DFT results

Task: estimate the HSE06 with spin-orbit coupling result for HgInAsSe [R3m].
Answer: Eg (HSE06+SOC) 0.09 eV and E_inv (HSE06, negative for inverted bands) 0.09 eV

Q: What does HSE06 with spin-orbit coupling give for beta-silver metavanadate [Cm]?
A: The Eg (HSE06+SOC) is 2.71 eV.

Task: estimate the HSE06 with spin-orbit coupling result for Sn5Se6 [C2/m].
Answer: Eg (HSE06+SOC) 0.00 eV and topological gap (HSE06) 0.00 eV

Q: What does HSE06 with spin-orbit coupling give for LiAuO2 [I4122]?
A: The Eg (HSE06+SOC) is 3.02 eV.

Task: estimate the HSE06 with spin-orbit coupling result for BiCuTe2 [Pnma].
Answer: Eg (HSE06+SOC) 0.40 eV and E_inv (HSE06, negative for inverted bands) 0.76 eV

Task: estimate the HSE06 with spin-orbit coupling result for Bi2Te [P-3m1].
Answer: Eg (HSE06+SOC) 0.00 eV and topological gap (HSE06) 0.00 eV

Q: What does HSE06 with spin-orbit coupling give for CaSbS2F [P4/nmm]?
A: The Eg (HSE06+SOC) is 0.15 eV and the topological gap (HSE06) is 0.00 eV.

Q: What does HSE06 with spin-orbit coupling give for BiRhS [P213]?
A: The Eg (HSE06+SOC) is 0.77 eV.

Task: estimate the HSE06 with spin-orbit coupling result for Ge2Te3 [P-31m].
Answer: Eg (HSE06+SOC) 0.00 eV and topological gap (HSE06) 0.00 eV